Calculated properties

Task: estimate the B3PW91 result for w-AlN (+1% uniaxial deformation along [11-20]).
Answer: theoretical direct gap E_g,dir 5.975 eV
In the lab, unstrained AlN (wurtzite, P63mc) shows a band gap of 6.28 eV (300 K).

Q: What does PBE give for rhombohedral MnFe2Co [R-3m] (+2% uniaxial deformation along [11-20]) (remark: doubtful)?
A: The unit cell dimension c is 24.42 angstrom, the ρ_calc is 8.452 g/cm^3, the mean NN distance is 2.490 angstrom, the shortest Co nearest-neighbour distance is 2.490 angstrom, the first-shell Co bond distance (max.) is 2.544 angstrom and the strain averaged over the two transverse directions is -0.519 %.